Within LDA, AgSrCl6 in R-3m, #166 (remark: doubtful: it relaxed to a cell whose proportions differ from the given one's by over 8%) is found to have a frequency of the lowest Γ-point optical mode (negative values denote imaginary frequencies) of -49.70 cm^-1.
NiFe2W in P4/mmm, #123 was studied in PET-OMat-S (machine-learned potential), where its frequency of the lowest Γ-point optical mode (negative values denote imaginary frequencies) equals 146.2 cm^-1.